First-principles data

r2SCAN+rVV10 gives the band of the Si-O stretch of OH bonded to Si (mixed with the motion of the slab's own bonds; the higher in wavenumber of 2 such; one mode per cell) at the reacting site before the step Al-O-H* + HfCl4 → Al-O-HfCl3* + HCl (earlier: AlMe3 monomer binds at O-H and loses Me as CH4, then H2O replaces the grafted group's Me with OH, releasing CH4 (twice)) on α-cristobalite SiO2(101) with 4.9 single silanols per nm² (1.6 nm² cell) (remark: such values missed their lab check in r2SCAN+rVV10) a harmonic wavenumber of 985 cm-1 and a harmonic wavenumber with D in place of H of 962 cm-1.
r2SCAN+rVV10 gives the band of the antisymmetric C-H stretch of CH3 bonded to N (the highest in wavenumber of 3 such; one mode per cell) at the reacting site after the step Hf(NMe2)4 → Hf(NMe2)3* + NMe2* on pristine Ir(111) (simulation cell of 1.0 nm²) (remark: such values missed their lab check in r2SCAN+rVV10; the product may have lower forms) a harmonic wavenumber of 3119 cm-1, an anharmonic wavenumber (Morse estimate) of 2982 cm-1 and a harmonic wavenumber with D in place of H of 2304 cm-1.
rev-vdW-DF2 gives the band of the rock of CH2 bonded to C and Zn (one mode per cell) at the reacting site before the step ZnEt* → Zn* + Et* (earlier: ZnEt2 dissociates at its bond to Et) on pristine Ru(0001) (simulation cell of 1.0 nm²) (remark: such values missed their lab check in r2SCAN+rVV10) a harmonic wavenumber of 596 cm-1.
rev-vdW-DF2 predicts that the band of the bend of CH bonded to two C and Ru (mixed with the wag of CH2 bonded to two C; the 3rd highest in wavenumber of 7 such; one mode per cell) at the reacting site after the step Ru(chd)(CO)3 → Ru(chd)(CO)2* + CO (chd = 1,3-cyclohexadiene) on hydroxylated α-Al2O3(0001) (15.3 bridging OH/nm²) (simulation cell of 1.4 nm²) (remark: such values missed their lab check in r2SCAN+rVV10; the product may have lower forms) has a harmonic wavenumber of 1142 cm-1.
r2SCAN+rVV10 predicts that a gain peak (mostly the antisymmetric deformation of CH3 bonded to C; the higher in wavenumber of 2 such) in the infrared difference spectrum (after less before, reacting groups only, field normal to the surface, 20 cm-1 line width) of the step Si-H* + Hf(NEt2)4 → Si-Hf(NEt2)3* + HNEt2 on hydrogen-terminated silicon (100)-(2×1) with one hydrogen atom at each end of every dimer (simulation cell of 1.2 nm²) (remark: the product may have lower forms) has a harmonic wavenumber of 1491 cm-1.
HSE06 at r2SCAN's lattice gives Se on As's site next to Si on As's site in zinc-blende GaAs (space group F-43m) (charge 0, Cs symmetry, local vibrational mode: the 3rd highest of 3, mainly a stretch of Ga-Si) a harmonic wavenumber (64-site cell, one k-point) of 384 cm-1.
RPBE at r2SCAN's lattice gives N on O's site next to N on O's site in rutile GeO2 (space group P42/mnm) (charge +2, C1 symmetry, local vibrational mode: the only one found about its light atoms, mainly a stretch of N-N) (remark: its lab check passed, but had no case like this) a harmonic wavenumber of 1558 cm-1.
r2SCAN+rVV10 predicts that the band of the Zr-O stretch of O bonded to two Zn and Zr (mixed with the symmetric Zn-O stretch of O bonded to two Zn and Zr; one mode per cell) at the reacting site after the step O-ZrCl3* + H2O → O-ZrCl2(OH)* + HCl (earlier: ZrCl4 binds at O-H and loses Cl as HCl) on amorphous InGaZnO4 surface with 6.9 OH groups per nm² (simulation cell of 1.2 nm²) (remark: such values missed their lab check in r2SCAN+rVV10; one small patch, and a learned potential made the glass; other bonds also changed, which the equation doesn't show; the product may have lower forms) has a harmonic wavenumber of 700 cm-1 and a harmonic wavenumber with D in place of H of 700 cm-1.
rev-vdW-DF2 gives the band of the antisymmetric W-O stretch of O bonded to Mo and three W (one mode per cell) at the reacting site after the step MoO2Cl* → MoO2* + Cl* (earlier: MoO2Cl2 dissociates at its bond to Cl) on bare W(110) (1.1 nm² cell) (remark: such values missed their lab check in r2SCAN+rVV10; other bonds also changed, which the equation doesn't show; the product may have lower forms) a harmonic wavenumber of 327 cm-1.
PBEsol predicts that the band of the N-H stretch of hydrogen-bonded NH2 bonded to Hf and Si (the lower in wavenumber of 2 such; one mode per cell) at the reacting site after the step N-HfCl3* + NH3 → N-HfCl2(NH2)* + HCl (earlier: HfCl4 binds at N-H and loses Cl as HCl) on β-Si3N4(0001) (NH2: 6.0 nm⁻², NH: 6.0 nm⁻²) (simulation cell of 1.5 nm²) (remark: such values missed their lab check in r2SCAN+rVV10; the product may have lower forms) has a harmonic wavenumber of 3005 cm-1.
r2SCAN gives the Mg_Si–Ti_Si complex in 4H-silicon carbide (space group P63mc, no. 186) (4H polytype, charge -1, C1 symmetry, local vibrational mode: the 4th highest of 4, mostly of atoms other than the defect's Mg, in a phonon gap) (remark: its lab check passed, but had no case like this) a harmonic wavenumber of 650 cm-1 and a harmonic wavenumber (²⁶Mg in place of ²⁴Mg at the defect's Mg) of 650 cm-1.
PBEsol at r2SCAN's lattice predicts that the Fe_Ga–Li_Ga complex in α-gallium nitride (charge -2, Cs symmetry, local vibrational mode: the 2nd highest of 9, mostly of atoms other than the defect's Li) (remark: may lie within the host's longitudinal optical band) has a harmonic wavenumber of 724 cm-1.
r2SCAN predicts that Si on La's site next to interstitial H in hexagonal La2O3 (space group P-3m1) (charge +2, C1 but nearly Cs symmetry, local vibrational mode: the 5th highest of 7, mainly a stretch of O-Si) (remark: its lab check passed, but had no case like this; may depend on the cell's size and k-points) has a harmonic wavenumber of 806 cm-1, a harmonic wavenumber (³⁰Si in place of ²⁸Si at the defect's Si) of 801 cm-1 and a harmonic wavenumber (¹⁸O in place of ¹⁶O at an O 1.67 Å from the defect's Si) of 776 cm-1.
PBEsol at r2SCAN's lattice predicts that the Zr_Al–N_i complex in wurtzite aluminum nitride (charge 0, Cs symmetry, local vibrational mode: the only one) has a harmonic wavenumber of 1105 cm-1.
PBEsol at r2SCAN's lattice gives the C_O–N_O complex in ordered Hf0.5Zr0.5O2 (space group Pc, no. 7) (polar orthorhombic phase, Hf and Zr in alternate (001) planes, charge +3, at a 4-fold site of O and a 3-fold site of O, C1 symmetry, local vibrational mode: the 2nd highest of 3, mainly a stretch of O-C) (remark: its lab check passed, but had no case like this; the structure may be metastable in r2SCAN) a harmonic wavenumber of 1063 cm-1.
PBEsol predicts that the band of the antisymmetric Mo-O stretch of O bonded to three Mo and Si (the lower in wavenumber of 2 such; one mode per cell) at the reacting site after the step SiMe3(NMe2) → SiMe3* + NMe2* on Mo(110) with a (2×1) half-layer of O in threefold hollows (simulation cell of 1.1 nm²) (remark: such values missed their lab check in r2SCAN+rVV10; the product may have lower forms) has a harmonic wavenumber of 356 cm-1.